Task: estimate the WC result for trigonal Ag3CeAs2 [P-3m1, no. 164] (on the lattice of CeAg3Sb2).
Answer: theoretical E_gap 0.0 eV

Q: What does RPA@r2SCAN give for rhombohedral vanadium aluminum carbide (V2AlC) [R3m, no. 160]?
A: The total-energy difference E − E_P63/mmc is 17.39 meV atom⁻¹.

Task: estimate the DFT (r2SCAN) result for monoclinic Ag4Pt4ScY3 [Cm, no. 8].
Answer: average volume per atom 20 A^3/atom

Q: What does rev-vdW-DF2 give for monoclinic WCl3Br [C2/m, no. 12] (at 1 GPa)?
A: The average volume per atom is 23 A^3/atom.